First-principles data

At the SCAN level, a (001) film of PbSe (about 9 Å thick, with Sn for the outermost Pb) shows an electron affinity χ of 3.96 eV.
At the DFT (PBE) level, a neutral vacant carbon site in SiC (space group I4/mmm) (under +2% of biaxial strain in the (001) plane, 32-atom cell) shows an electronic density of states near the Fermi level (within about 0.4 eV) of 0.111 states/eV per atom.
According to DFT (PBE), TiSb₂(101) (space group I4/mcm) (10.8 Å film) (remark: doubtful: it includes the strain energy of another functional's geometry) has a γ_surf of 0.86 J/m².
According to DFT (PBE), a neutral tin-on-silicon antisite (site 2 of 4) in ordered Sn₀.₁₂₅Si₀.₈₇₅ (space group P-4m2) (32-atom cell, Si-rich) has a ΔEf of -0.11 eV.
According to WC, Re2B (space group I4/mcm) has an electronic density of states near the Fermi level (within about 0.2 eV) of 0.424 states/eV per atom.
According to DFT (PBE), AgIn(100) (space group C2/m) (9.6 Å film) has an avg. NN distance rNN of 2.977 angstrom, an extent of the slab's atomic coordinates along the surface normal of 7.966 angstrom and a min. internuclear distance of 2.929 angstrom.
According to DFT (PBE), Ga₂AlNAs₂(100) (space group Imm2) (3.7 Å film) (remark: doubtful: it includes the strain energy of another functional's geometry) has a γ_surf of 0.50 J/m².
According to DFT (PBEsol), YNaOS(11-20) (space group P3m1) (8.5 Å film) has an electron affinity χ of 2.03 eV.